Computed values

[r2SCAN on r2SCAN+rVV10 geometries] α-cristobalite SiO2 (101) with silanol number αOH = 4.9 nm⁻² (single silanols), S atom (in HNiS; bonded to H and Ni; accepting an H bond from O) of the adsorbed product of the step O-Ni(C5H5)* + H2S → O-Ni(SH)* + CpH (earlier: NiCp2 binds at O-H and loses Cp as CpH), coverage 0.61 × 10¹⁴ cm⁻² (remark: the product may have lower forms): Bader effective charge of sulfur in the ground state = -0.34 e, Bader charge of S with the core hole (hole charge included) = -0.23 e, S local magnetic moment (spin part, ground state) = 0.14 μ_B, spin magnetic moment localised on the sulfur site with the core-level vacancy present = 0.03 μ_B, ΔN_Bader of the adsorbate (core-hole state minus ground state, overestimates charge transfer) = 0.31
[r²SCAN] GaP, Zr dopant on a Ga site, charge +1, atom: P with 4 Ga at 2.36 to 2.37 Å, 4.5 Å from the defect: ground-state partial charge on phosphorus from Bader analysis = -0.80 e, shift in the QTAIM atomic charge of P from its value in the defect-free crystal = 0.00 e
[r²SCAN] amorphous 1:2:1 indium-gallium-zinc oxide, Ga atom (bonded to 4 O; 3.75 Å from the defect) at interstitial H (charge +1; as a hydroxyl; nearest metals In at 2.6 Å, Zn at 2.7 Å, In at 2.8 Å, Zn at 2.9 Å and In at 3.0 Å) (remark: not checked against measurements; a learned potential made the glass; without the cell's charged background, about 0.2 eV higher per unit of positive charge; with the core hole its sign may differ): initial-state gallium 1s core-electron binding energy minus its mean value in the film without defects = -0.10 eV, Ga 1s binding energy shift in the initial-state approximation, relative to the same atom without the defect = 0.00 eV
[r2SCAN on HSE06 geometries] monoclinic ZrO2 [P21/c], La on Zr's site next to N on O's site, charge -1, spin 1/2, on the O site with 4 Zr at a mean 2.21 Å, about C1 symmetry, nucleus: N with 3 Zr at 2.19 to 2.28 Å and 1 La at 2.44 Å, part of the defect and with the most spin (remark: this charge is never the stable one): ¹⁴N quadrupole coupling constant e²qQ/h = 5.54 MHz, net spin within the atom's Voronoi cell = 0.793 electrons
[r2SCAN+rVV10] MFM capacitor at V = 0 (film: Pca21 ZrO2 (001), both electrodes: Mo (110)), 8 cation planes thick, bcc Mo strained to fit the film, abrupt single-domain model, polarization counted from cubic fluorite, with 1 O removed for each outermost cation at its top interface, polarized toward the top interface, planes counted from the interface that the polarization points away from (remark: not checked against measurements): mean Bader charge per cation in cation plane 1 = 2.42 e, mean Bader charge per cation in cation plane 2 = 2.68 e, mean Bader charge per cation in cation plane 3 = 2.68 e, mean Bader charge per cation in cation plane 4 = 2.68 e, mean Bader charge per cation in cation plane 5 = 2.68 e, mean Bader charge per cation in cation plane 6 = 2.68 e
[r²SCAN] amorphous Ga-Zn oxide (Ga:Zn = 5:1), O atom (bonded to 2 Ga and 1 Zn; 3.79 Å from the defect) at interstitial H (charge -1; as H on metal; nearest metals Ga at 1.6 Å, Ga at 1.6 Å, Ga at 2.9 Å, Ga at 3.0 Å and Ga at 3.3 Å) (remark: such values missed their lab check; a learned potential made the glass; usually not the lowest form at this charge): ¹⁷O C_Q = 5.32 MHz, EFG tensor asymmetry = 0.82
[harmonic transition-state theory on r2SCAN+rVV10//rev-vdW-DF2] reaction AlH(iPr-amd)* → Al(iPr-amd)* + H* on Al/Cu-terminated θ-CuAl2(101), iPr-amd: N,N'-diisopropylacetamidinate (remark: the same calculation in rev-vdW-DF2 missed its lab check on barriers): log10 of the forward rate constant in s⁻¹ at 200 °C = 11.0, log10 of the forward rate constant in s⁻¹ at 300 °C = 11.4, log10 of the forward rate constant in s⁻¹ at 400 °C = 11.6, log10 kb (s⁻¹ per site, unit coverages) at 300 °C = 10.3
[harmonic transition-state theory on rev-vdW-DF2] reaction HCOOH* → HCO* + OH* on Ir(111) precovered with 1.9 (MeCp) per nm², slab cell with a surface area of 1.61 nm² (remark: this method missed its lab check on clean surfaces' barriers; any barrier to entering the layer is left out): log10(sr) at 300 °C, with sr the reactive sticking coefficient without blocking by the layer = -2.3
[PBEsol on r2SCAN geometries] H-terminated Ge(100)-(2×1) (one H per dimer atom), recoil ejection of GeH from the surface, whole GeH group kicked along the outward surface normal, 3 Ge–Ge bonds to the surface, group's Ge atom 1.45 Å below the topmost atom, 1.28 nm² cell, 0 K (remark: the same calculation in r2SCAN missed its lab check on differences between elements' cohesive energies): neutral GeH removal energy at frozen geometry = 5.84 eV
[r2SCAN+rVV10 on rescaled rev-vdW-DF2 geometries] O in-diffusion at Si-terminated IrSi(011), a, b, c labelled so that b < a < c, most weakly bound adatom of the O layer at 10.2 atoms per square nanometre (8 per cell), all other adatoms left adsorbed, from the lowest-energy site on the surface to the lowest-energy site no deeper than 2.15 Å (remark: not checked against measurements; the layer reconstructs the surface, and other reconstructions may be lower; a whole plane shifted sideways, so it may depend on the slab's size; the highest saddle may be that of a move along the surface; the saddle leads to a state with a displaced host atom): overall activation energy (no ZPE) = 3.01 eV
[PBEsol ΔSCF on r2SCAN+rVV10 geometries] clean (110)-oriented RuAl surface, Ru atom (bonded to 6 C, and to 2 Ru and 2 Al of the surface) of intact adsorbed RuCp2, coverage 1.00 × 10¹⁴ cm⁻² (remark: its lab check passed, but had no case like this; partly dissociated, with a bond stretched by over 18%; at best metastable, as a reacted form is lower; less sure for a transition metal in a compound): XPS chemical shift of Ru 3d5/2 from the substrate component = 0.96 eV
[HISS + transition-state theory with a kT/h prefactor] Si dangling bond (Ge, O, Si back bonds) near the interface in HfO2/SiO2/Si0.75Ge0.25(001) strained to match Si, 0.6 Å into the Si0.75Ge0.25 from interface 1, the upper (001) face of Si0.75Ge0.25 against SiO2, total charge 0, reaction: Si-F → bare Si + F in a nearby bond (remark: one path at one site in one model; more than one step, with one saddle converged; a lower spin state wasn't relaxed; not checked against measurements): forward rate per second, log10, at T = 125 °C = -27.5, forward rate per second, log10, at T = 400 °C = -10.7, log10(reverse rate / 1 s⁻¹) at 125 °C = 3.9, log10(reverse rate / 1 s⁻¹) at 400 °C = 7.8